Computed values

Mg2CdO3 (space group P-3m1, No. 164) was studied in an optimally tuned hybrid with spin-orbit coupling, where its calculated electronic band gap equals 4.77 eV.
The (001) surface of Y2Sc2Ga2O (space group I4/mmm) was studied in r2SCAN, where its surface energy per unit area equals 0.88 J m-2.
LaAu3 (space group P6_3/mmc, No. 194) was studied in r2SCAN, where its G-modulus equals 24 GPa and its Young modulus equals 65 GPa.
monoclinic GaAlO3 (space group C2/m) was studied in r2SCAN, where its bulk modulus B0 equals 193 GPa.